Simulation summary

Compound & System & Theory & Remark & Result \\
\hline
gaseous Pt(MeCp)HMe2 & name: hydridodimethyl(methylcyclopentadienyl)platinum & B2GP-PLYP-D3(BJ)//ωB97X-D3(BJ) & not checked against measurements & vertical IE 8.03 eV; adiabatic IP (cation undergoes rearrangement) 7.13 eV; adiabatic EA with rearrangement of the anion 0.05 eV; VDE of the rearranged anion 1.85 eV \\
gaseous GeMe3(iPr) & name: isopropyltrimethylgermane & CCSD(T)//ωB97X-D3(BJ) & not checked against measurements & vertical IE 9.37 eV; ionization energy (adiabatic) 8.36 eV \\
gaseous SiI(NMe2)2 & name: bis(dimethylamido)iodosilicon & CCSD(T)//ωB97X-D3(BJ) & not checked against measurements & vertical IE 6.88 eV; ionization energy (adiabatic) 5.71 eV; vertical electron affinity EA_v 0.96 eV; EA (adiabatic) 2.03 eV; VDE (anion) 2.84 eV \\
gaseous Hf(OMe)4(SMe2) & name: (dimethyl sulfide)tetramethoxohafnium & r2SCAN-D4//ωB97X-D3(BJ) & not checked against measurements & vertical IE 7.99 eV; ionization energy (adiabatic) 7.61 eV; EA_ad (anion is a loosely bound fragment complex) 0.28 eV; anion vertical detachment energy (anion consists of loosely bound fragments) 3.50 eV \\
gaseous BMe2(SiMe3) & name: dimethyl(trimethylsilyl)borane & ωB97M-V//ωB97X-D3(BJ) & not checked against measurements & vertical IE 8.87 eV; ionization energy (adiabatic) 7.93 eV \\
gaseous Mn(OH)(Me-amd) & name: (N,N'-dimethylacetamidinato)(hydroxo)manganese & ωB97M-V//ωB97X-D3(BJ) & not checked against measurements; spin-contaminated & vertical IE 7.64 eV; EA (adiabatic) 0.08 eV; VDE (anion) 0.35 eV \\
gaseous BMe2(dmp) & name: (3-dimethylaminopropyl)dimethylborane & B2GP-PLYP-D3(BJ)//ωB97X-D3(BJ) & not checked against measurements & vertical IE 9.05 eV; ionization energy (adiabatic) 7.74 eV \\
gaseous GeMe2(NMe2) & name: (dimethylamido)dimethylgermanium & CCSD(T)//ωB97X-D3(BJ) & not checked against measurements & vertical IE 6.55 eV; ionization energy (adiabatic) 5.66 eV; vertical electron affinity EA_v 0.66 eV; EA (adiabatic) 1.34 eV; VDE (anion) 2.15 eV \\